First-principles data

At the WC level, Sc3Co2Si3 (scandium cobalt silicide) (Cmcm) (external pressure of 10 GPa) shows a theoretical band-gap energy of 0.00 eV.
According to revTPSS, the Nb-Ru-Al compound Nb3Ru2Al3 (Pmm2) has a theoretical band-gap energy of 0.00 eV.
According to SCAN, Cd3B2Si3C2 (P-6m2) has a theoretical band-gap energy of 0.00 eV.
According to r2SCAN meta-GGA, HfZr7N8 (hafnium zirconium nitride) (C2/m) has a theoretical band-gap energy of 0.00 eV.